Calculated properties

| crystal | case | functional | remark | result |
|---|---|---|---|---|
| amorphous Ga2O3 | O atom (bonded to 3 Ga; 3.38 Å from the defect) at an O vacancy holding one H (charge -1; as H on metal; the missing O was bonded to 4 Ga; nearest metals Ga at 1.9 Å, Ga at 2.1 Å, Ga at 2.2 Å, Ga at 2.3 Å and Ga at 3.2 Å) | r2SCAN meta-GGA | not checked against measurements; a learned potential made the glass; metals trap two of the electrons, and in HSE06 such forms are almost never as stable as charge +1; without the cell's charged background, about 0.2 eV higher per unit of positive charge; with the core hole its sign may differ | O 1s binding energy shift in the initial-state approximation, relative to the O mean in the pristine film -0.18 eV; initial-state chemical shift of the O 1s XPS binding energy from the same atom's defect-free value -0.09 eV |
| atomic Al adsorbed on Al/Co-terminated CoAl(110) | - | rev-vdW-DF2 | - | total net Bader charge summed over the adsorbate atoms 0.82 e; work-function difference between the surface with and without the adsorbate, one adsorbate per 0.91 nm² -0.38 eV; highest-frequency harmonic mode of the adsorbate 289 cm^-1 |